Simulation summary

- InAgYCa (F-43m), point defect Pb$_{\mathrm{In}}$, site fraction 1/8: LDA density of states within about 0.4 eV of the Fermi level 0.545 states/eV per atom
- TiNi5 (Cmmm), (010) surface, 21.1 Å film: r²SCAN mean distance to the nearest neighbour 2.464 Å, distance between the film's outermost nuclei 19.30 Å, shortest distance between two atoms 2.439 Å